DFT results

Within r2SCAN on r2SCAN+rVV10 geometries, a surface Hf atom (bonded to 6 O, and to I of the adsorbate; 1.8 Å below the adsorbate-free surface's top heavy atom; one of 2 alike) beside reacted SiI4 (split into I3Si (on Hf and O) and I (on Hf)) on hydroxylated monoclinic HfO2(-111), with 2.3 terminal OH and 2.3 bridging OH per nm² (coverage 0.76 per nm²) (remark: other products may be lower) is found to have a Bader charge on Hf in the ground state of 2.62 e, a Q_Bader of Hf (final state, incl. core-hole charge) of 2.70 e and a spread of the Hf 4f7/2 initial-state shifts across like atoms (highest minus lowest) of 0.27 eV.